Simulation summary

W5Mo7 (space group P2/m), -2% biaxial strain in the (001) plane
functional: PET-OMat-S (machine-learned potential)
average volume per atom: 15.6 A^3/atom

NiFe8Pt3 (space group P2/m)
functional: PBEsol
remark: without LO-TO splitting
highest phonon wavenumber at q = 0 (without LO–TO splitting): 284 cm⁻¹

ordered GaAs0.2Sb0.8 (space group I-4), +1.5% (110) biaxial strain
functional: HSE06
calculated band-gap energy: 0.53 eV
expt.: unstrained GaAs0.2Sb0.8 (alloy, F-43m): band gap = 0.68 eV (polycrystal, 300 K, optical)

Os2PO5 (space group I4_1/amd)
functional: rSCAN
electronic density of states near the Fermi level (within about 0.4 eV): 0.091 states/eV per atom

CaTiCl5 (space group C2/c)
functional: SevenNet-0 (machine-learned potential)
remark: without LO-TO splitting
highest phonon wavenumber at q = 0 (without LO–TO splitting): 290 cm⁻¹

La3TiSb5 (space group P6_3/mcm), [11-20] axis strained uniaxially by -1%
functional: r²SCAN
calculated band-gap energy: 0.00 eV

Zr2SnP (space group P6_3/mmc)
functional: HSE06
electronic density of states near the Fermi level (within about 0.2 eV): 0.578 states/eV per atom

YTeSe2O (space group P4/nmm)
functional: MACE-MPA-0 (machine-learned potential)
formation energy: -1.56 eV/atom